[r²SCAN+rVV10] elpasolite Cs2LiEuCl6: site moments (Eu) = 6.12 μB, site moments (Cl) = -0.03 μB